ordered K₀.₅Li₀.₅CuSe [C2/m] was studied in HISS, where its calculated band gap equals 2.0 eV.
In4SiGe3O14 [R-3m] was studied in DD-RSH-CAM, where its calculated band gap equals 4.4 eV.
Within DFT-HSE06, zinc silicon diphosphide [P4̄m2] is found to have a calculated band gap of 1.5 eV. When ZnSiP2 (chalcopyrite, I-42d) is measured, the band gap is 2.07 eV (298 K, pseudodirect, possibly indirect).
Ca₅P₈ [C2/m] was studied in DFT-HSE06, where its calculated band gap equals 1.9 eV.
pyrochlore scandium pyrosilicate [Fd3̄m] was studied in DFT-HSE06, where its calculated band gap equals 5.7 eV.
Ge2BiSbSe6 [R3] was studied in HSE12s, where its calculated band gap equals 0.7 eV.
TaNbGaB [Cm] was studied in DFT-HSE06, where its calculated band gap equals 0.0 eV.
Within r2SCAN+D3(BJ), Au₂ZrAl [P4/mmm] is found to have a calculated band gap of 0.0 eV.
Within DFT-HSE06, ordered Sc₀.₅Al₀.₅N [R3m] ((112̄0) biaxial strain, ε∥ = -3%, ε⊥ = 0) is found to have a calculated band gap of 4.1 eV.
ordered Cd₀.₂₅Zn₀.₇₅Te [R3m] (+3% uniaxial deformation along [112̄0]) was studied in GW (G0W0 from r2SCAN), where its calculated band gap equals 2.0 eV.
Within BEEF-vdW, gallium sesquioxide [R3m] (-1.5% equibiaxial strain in (0001)) is found to have a calculated band gap of 2.0 eV. When Ga2O3 (phase not stated) is measured, the band gap is 4.8 eV (native surface oxide on Ga).
BaPdTe [I41md] was studied in SOGGA11-X, where its calculated band gap equals 2.5 eV.